Within ωB97M-V/SMD//B3LYP-D4, the aqueous cleavage of the Ge-H bond of GeH(GeH3)2-H (a cluster model of germanium) by HF (4 further explicit waters, etchant at 1 mol/L, direct path with no adduct) (remark: this method missed its lab check; the change with temperature is unreliable; ωB97M-V's barriers for Ge and SiGe are far above those from measured etch rates) is found to have a Gibbs energy of activation at 80 °C taken as the largest increase from the reactants or any preceding minimum of 153.3 kJ mol⁻¹ and a log10 of the per-bond transition state theory rate in s⁻¹ at 80 °C in 1 M etchant of -9.8.

the second intermediate in the aqueous cleavage of the Si-O bond of Si(OH)2F-OSiH3 (a cluster model of SiO2) by HF with acetic acid (3 further explicit waters, etchant at 1 mol/L, its parts already together, associative path; at this point: adduct) was studied in B3LYP-D4/C-PCM, where its Si–O distance to the leaving group equals 1.907 Å.

CH3NCH2O adsorbed on the Cu (111) facet was studied in RPBE//rev-vdW-DF2 (remark: the same calculation in rev-vdW-DF2 missed its lab check), where its formation energy relative to CH4(g), NH3(g), H2O(g) and H2(g) equals 4.34 eV.

Within r2SCAN+rVV10, the short-circuited Ag/BaTiO3/Ag heterostructure (tetragonal P4mm film, all layers (001)-oriented) (16 cation planes thick, ending in TiO2 below and BaO above, fcc Ag strained to fit the film, abrupt single-domain model, polarized toward the top interface, planes counted from the interface that the polarization points away from) (remark: not checked against measurements) is found to have a mean Bader charge per cation in cation plane 7 of 2.29 e, a mean Bader charge per cation in cation plane 8 of 1.56 e, a mean Bader charge per cation in cation plane 9 of 2.29 e, a mean Bader charge per cation in cation plane 10 of 1.56 e, a mean Bader charge per cation in cation plane 11 of 2.29 e and a mean Bader charge per cation in cation plane 12 of 1.56 e.

Within scalar-relativistic r2SCAN, the tellurium–osmium neutral-atom pair in isolation (in the lowest electronic state located) is found to have a highest occupied one-electron energy level at an internuclear separation of 0.4 Å of -5.64 eV, a highest occupied one-electron energy level at an internuclear separation of 0.45 Å of -5.22 eV, a highest occupied one-electron energy level at an internuclear separation of 0.5 Å of -4.87 eV, a highest occupied one-electron energy level at an internuclear separation of 0.6 Å of -2.55 eV, a highest occupied one-electron energy level at an internuclear separation of 0.7 Å of -3.32 eV and a highest occupied one-electron energy level at an internuclear separation of 0.8 Å of -4.07 eV.

Within r2SCAN-D4//ωB97X-D3(BJ), the removal of one fluorine atom from an isolated NbOF2 molecule to leave NbOF (remark: not checked against measurements) is found to have a bond dissociation energy at 0 K of 6.40 eV.

Within r2SCAN meta-GGA, polar orthorhombic (Pca21) ZrO2 with Ca on 3.12% of the cation sites and compensating vacancies on 1.56% of the O sites (single-domain (001) epitaxial film at -3% in-plane biaxial strain, single Zr31CaO63 SQS, 1 ∥ long axis, 3 ∥ polarization defined relative to the fluorite phase) (remark: not checked against measurements) is found to have a second-order elastic constant C11 of 436 GPa, a second-order elastic constant C22 of 373 GPa, a second-order elastic constant C33 of 413 GPa, a second-order elastic constant C23 of 156 GPa, a second-order elastic constant C13 of 142 GPa and a second-order elastic constant C12 of 210 GPa.

Within RPBE ΔSCF on r2SCAN+rVV10 geometries, a C atom (bonded to 3 H and N; C-N 1.47 Å; one of 6 alike) of intact adsorbed Ti(NMe2)4 on bare NiAl(110) (coverage 1.08 per nm²) (remark: its lab check passed, but had no case like this) is found to have a C 1s core-electron binding energy (CEBE) from E_F on a scale anchored to one measured line of 285.39 eV.

Within DFT (PBEsol), the band of the C-C stretch of CH bonded to two C and Hf (2 modes per cell) at the reacting site after the step Si-H* + HfCp(NMe2)3 → Si-Hf(C5H5)(NMe2)2* + HNMe2 on (2×1)-reconstructed Si(100) surface with each dimer atom capped by a single H (1.2 nm² supercell) (remark: the product may have lower forms) is found to have an average bond length for the stretching mode of 1.419 Å.

Within r2SCAN meta-GGA, a Zn atom (bonded to 4 O; to 5 O without the defect; 3.94 Å from the defect) at an O vacancy (charge 0; the missing O was bonded to 3 Ga; nearest metals Ga at 1.5 Å, Ga at 1.6 Å, Ga at 2.2 Å, Ga at 3.4 Å and Ga at 3.7 Å) in a-GaZnO (Ga:Zn = 5:1) (remark: such values missed their lab check; a learned potential made the glass) is found to have a nuclear quadrupole coupling constant C_Q of ⁶⁷Zn of 15.5 MHz and an asymmetry parameter of the nuclear quadrupole interaction of 0.89.

Within r2SCAN meta-GGA, an In atom (bonded to 5 O; 2.75 Å from the defect) at an O vacancy holding two H (charge +2; as one H on metal and a hydroxyl; the missing O was bonded to 3 In; nearest metals In at 1.8 Å, In at 2.3 Å, In at 2.3 Å, In at 3.2 Å and In at 3.6 Å) in amorphous In-Ga-Zn oxide (In:Ga:Zn = 10:1:1) (remark: not checked against measurements; a learned potential made the glass; without the cell's charged background, about 0.2 eV higher per unit of positive charge; with the core hole its sign may differ) is found to have an In 1s binding energy shift in the initial-state approximation, relative to the In mean in the pristine film of 0.21 eV and an initial-state In 1s core-level binding energy shift relative to the same atom in the defect-free structure of 0.21 eV.

An O atom (bonded to 4 In at 2.13 to 2.39 Å) in amorphous In-Ga-Zn-O (In:Ga:Zn = 4:2:3) (pristine structure from quench run 3) was studied in LAK on r2SCAN geometries (remark: such values missed their lab check; a learned potential made the glass), where its electric quadrupole coupling constant C_Q of the O-17 nucleus equals 2.98 MHz.

gaseous Mo(MeCp)⁺ (triplet, cation of: (methylcyclopentadienyl)molybdenum) was studied in B2GP-PLYP-D3(BJ)//ωB97X-D3(BJ) (remark: the singlet is spin-contaminated, so the true gap is probably about twice this), where its E(singlet) − E(triplet) equals 0.31 eV.

the reaction NH3* → NH2* + H* on Ir(111) precovered with 1.9 acac per nm² (1.61 nm² cell, acac: acetylacetonate) was studied in harmonic transition-state theory on rev-vdW-DF2 (remark: this method missed its lab check on clean surfaces' barriers), where its 200 °C forward rate constant, log10(k/s⁻¹) equals 1.2, its 300 °C forward rate constant, log10(k/s⁻¹) equals 3.3, its 400 °C forward rate constant, log10(k/s⁻¹) equals 4.8 and its base-10 logarithm of the per-site reverse rate constant in s⁻¹ at 300 °C and unit coverages equals 7.3.

The reaction O-Hf(C5H5)2Cl* + H2O → O-Hf(C5H5)2(OH)* + HCl (co-reactant's ligand exchange; following O-H* + HfCp2Cl2 → O-Hf(C5H5)2Cl* + HCl; the grafted Hf is bonded to one O of the surface) on α-cristobalite SiO2(101) with 4.9 single silanols per nm² (1.63 nm² cell) was studied in transition-state theory on ωB97M-V//r2SCAN+rVV10 (remark: r2SCAN+rVV10 missed its lab check on barriers; a higher saddle may lie on the way; the products lie above the transition state), where its log10 of the rate in s⁻¹ per unoccupied site for gas-phase reactant at 1 Torr crossing the barrier at 100 °C equals -6.0, its log10 of the rate in s⁻¹ per unoccupied site for gas-phase reactant at 1 Torr crossing the barrier at 200 °C equals -4.4, its log10 of the rate in s⁻¹ per unoccupied site for gas-phase reactant at 1 Torr crossing the barrier at 300 °C equals -3.3, its log10 of the rate in s⁻¹ per unoccupied site for gas-phase reactant at 1 Torr crossing the barrier at 400 °C equals -2.6, its log10 k_ads→TS (k in s⁻¹) at 100 °C equals -2.5 and its log10 k_ads→TS (k in s⁻¹) at 200 °C equals 0.7.

the aqueous cleavage of the Si-O bond of Si(NH2)(OH)2-OSiH3 (a cluster model of silicon oxynitride) by H3PO4 (3 further explicit waters, etchant at 1 mol/L, associative path) was studied in LC-ωPBE-D3(BJ)/SMD//B3LYP-D4 (remark: this method missed its lab check; in ωB97M-V/SMD it lies below a neighboring minimum, so is no barrier from that side), where its ΔG(separated reactants → TS2) at 25 °C (H transfer) equals 15.2 kJ mol⁻¹.